Computed values

According to DFT-HSE06, ordered Sn1.5SiGe0.5N4 in Cm, no. 8 has a reciprocal of the direction-averaged inverse hole effective mass of 0.681 m_0, a Hill shear modulus of 129.2 GPa, a Young's modulus (Voigt–Reuss–Hill average) of 328.0 GPa, a ΔE_mix vs. Imm2 Sn3Ge3N8 and Imm2 Sn3Si3N8 of 18.31 meV atom⁻¹, a Hill-averaged Poisson ratio of 0.269 and a calculated Vickers hardness (empirical relation) of 19.51 GPa.
According to HSE12s, a neutral vacant Au site in L21 ZrAu2In (supercell size: 32 atoms) has a DOS near EF (about ±0.4 eV) of 0.273 states/eV per atom.
At the DFT-PBEsol level, Re replacing Co in L12-ordered CoPt3 (1-in-8 replacement) shows an a-axis lattice constant of 3.841 angstrom, an average distance from the dopant site to its 12 nearest neighbors of 2.719 angstrom and a change in cell volume per atom of 0.821 %.
According to DFT-r2SCAN, the (001) surface plane of PtPd4Cu4 intermetallic in I4/mmm, no. 139 (7.4 Å thick) has a work function of 4.94 eV.
At the DFT-PBEsol level, the niobium germanide Nb5Ge in Cmmm, no. 65 shows a lowest zone-center optical phonon frequency (negative if imaginary) of 83.93 cm-1.
According to DFT-r2SCAN, the (100) surface plane of potassium palladium sulfide K2PdS2 in Immm, no. 71 (10.8 Å thick) has a mean nearest-neighbour distance of 2.612 angstrom, a separation of the film's two opposite outermost atomic planes of 9.397 angstrom and a minimum distance between any two atoms of 2.098 angstrom.
According to DFT-HSE06, ordered Mg0.25Cd0.5Zn0.25O in P2/m, no. 10 has an a-axis lattice constant of 5.459 angstrom, a unit cell dimension b of 3.151 angstrom and a unit-cell parameter c of 5.543 angstrom.
According to PET-OMat-S (machine-learned potential), Ni3Pt5Si4 in I-42m has a volume of 14.6 Å3/atom.
According to PBEsol+SOC, the (110) surface plane of GdPd2In intermetallic in Fm-3m, no. 225 (4.8 Å thick) has a work function of 3.17 eV.
According to DFT-PBEsol, the (010) surface plane of sodium holmium chloride Na3HoCl6 in P21/c, no. 14 (7.2 Å thick) has a total magnetic moment per atom of 0.40 μB per atom.
According to DFT-HSE06, ordered Cd0.25Zn0.75S0.75Se0.25 in P3m1, no. 156 has a computed max. energy gap near EF of 1.772 eV and a computed highest occupied to lowest unoccupied eigenvalue gap of 1.772 eV.
At the DFT-PBEsol level, Zn substituting for B in InAl2BP4 in Amm2 (1 in 4) shows a substitutional energy of -1.40 eV.
According to DFT (LDA), a neutral O vacancy in Mg3ZnO4 in P-43m (32-atom cell, from the pure elements) has a formation energy E_f of 6.22 eV.
According to DFT-HSE06, TaPt2Pd intermetallic in Pmmn, no. 59 has a DOS near EF (about ±0.4 eV) of 0.337 states/eV per atom.
At the DFT-PBEsol level, a neutral Ti vacancy (site 2 of 2) in Ti3Ta3Si4 in C2 (30-atom cell) (remark: doubtful: it relaxed to a cell whose proportions differ from the given one's by over 8%) shows a DOS near EF (about ±0.4 eV) of 0.474 states/eV per atom.
At the HSE06+D3(BJ) level, the tantalum sulfide Ta3S2 in I4/mmm, no. 139 shows a DOS near EF (about ±0.4 eV) of 0.388 states/eV per atom.
At the DFT-r2SCAN level, the manganese gallium silicide MnGaSi in I4/mmm, no. 139 shows a DOS near EF (about ±0.4 eV) of 0.517 states/eV per atom.
At the DFT-r2SCAN level, Cl substituting for Se (site 1 of 5) in Cd8Se5Te3 in Pm (1 in 10) (remark: doubtful) shows a substitutional energy of 0.68 eV.
At the DFT-PBEsol level, As replacing Zn in ZnSiO3 in Ibam, no. 72 (1-in-8 replacement) shows a total spin magnetic moment of the cell of 1 μ_B and a largest single-site spin moment (m_max) of 0.292 μ_B.
According to MACE-MPA-0 (machine-learned potential), Ru replacing Rh in TiRh3 intermetallic in P63/mmc, no. 194 (1-in-18 replacement) has a substitutional energy of 0.44 eV.
At the DFT-PBEsol level, Ga substituting for Au (14-fold site) in Ca3ScAu4 in P4/mmm (1 in 16) (remark: doubtful) shows a DOS near EF (about ±0.4 eV) of 0.572 states/eV per atom.
At the r2SCAN+D3(BJ) level, Se replacing S in IrSF in R3m, no. 160 (1-in-16 replacement) shows an a-axis lattice constant of 3.349 angstrom, a unit-cell parameter c of 14.73 angstrom, an average distance from the dopant site to its 3 nearest neighbors of 2.352 angstrom and a change in cell volume per atom of 0.632 %.
According to DFT-r2SCAN, IrRh2Ni5 intermetallic in I4/mmm, no. 139 has a DOS near EF (about ±0.4 eV) of 1.177 states/eV per atom, a spin polarisation in the vicinity of the Fermi level of -43.37 % and a largest single-site spin moment (m_max) of 0.993 μ_B.
At the PET-OMAD-S (machine-learned potential) level, a neutral vacant Pd site in MgPt6Pd intermetallic in Fm-3m, no. 225 (32-atom simulation cell, with respect to the elemental phases) shows a formation energy E_f of 1.50 eV.
According to DFT-HSE06, ordered LiBSe0.5S1.5 in C2, no. 5 has a computed bandgap energy of 3.17 eV.
According to DFT-r2SCAN, a neutral vacant B site in magnesium iridium zinc boride Mg2Ir5ZnB2 in P4/mbm, no. 127 (supercell size: 40 atoms) has a DOS near EF (about ±0.4 eV) of 0.438 states/eV per atom.
According to HISS, Ti substituting for Ta (site 2 of 2) in HfTaNbC3 in P4mm (1 in 8) has a DOS near EF (about ±0.4 eV) of 0.223 states/eV per atom.
According to DFT-r2SCAN, CrRh2Te4 in C2/m (remark: doubtful: it includes the strain energy of another functional's geometry) has a ΔEf of -0.40 eV/atom.
According to DFT-HSE06, a neutral vacant Zn site (site 3 of 3) in ordered Cd0.25Zn0.75S0.25Te0.75 in Pm, no. 6 (supercell size: 32 atoms) (remark: doubtful: the run may have ended in a false, metastable or unconverged electronic or spin state) has a computed max. energy gap near EF of 1.791 eV and a computed highest occupied to lowest unoccupied eigenvalue gap of 0.000 eV.
At the DFT-HSE06 level, the (010) surface plane of calcium lead telluride CaPb2Te3 in Immm, no. 71 (6.4 Å thick) shows an ionization potential (IP) of 4.81 eV.
According to r2SCAN+D3(BJ), Ag2SeS3Ta2O14 in Pm, no. 6 has a volume of 13.6 Å3/atom.
At the r2SCAN+rVV10 level, Cr substituting for Ni in Ni2VPO7 in Cm (1 in 6) (remark: doubtful: it includes the strain energy of another functional's geometry) shows a substitutional energy of -2.26 eV.